Computed values

Cs2NaVI6 (P-3m1, no. 164) by MACE-MPA-0 (machine-learned potential) → bulk modulus 8 GPa
TaFe4Hg (F-43m), on the lattice of TaFe4Zn by PBEsol → bulk modulus 287 GPa
SnSb4Se7 (P-3m1, no. 164) by rev-vdW-DF2 → bulk modulus 41 GPa
FeSi2 (I4/mmm, no. 139) by MACE-MPA-0 (machine-learned potential) (remark: doubtful: the cell is unstable against strain in DFT) → bulk modulus 161 GPa; vs observed: FeSi2 (Cmce): bulk modulus 243.5 GPa
PbSi4O9 (C2) by r2SCAN → bulk modulus 150 GPa
Sn4H6Cl10Ge4 (P-1, no. 2) by rVV10 → bulk modulus 12 GPa
La2MnCo3P4 (P-4m2, no. 115) by HSE06 → bulk modulus 145 GPa
CaMgSb (I4/mmm, no. 139) by PET-OMat-S (machine-learned potential) → bulk modulus 42 GPa
Sc3Cu2Li (P4/mmm, no. 123), with the lattice vectors of Sc3Cu2Zn by PBEsol → bulk modulus 75 GPa
Fe4MnPd2Ni (P4/mmm) by MACE-MPA-0 (machine-learned potential) → bulk modulus 140 GPa
Mg2RhAl3 (R-3m, no. 166), 10 GPa by PET-OMat-S (machine-learned potential) → bulk modulus 138 GPa
Y2NbCu6 (P6/mmm) by PET-OMat-S (machine-learned potential) → bulk modulus 91 GPa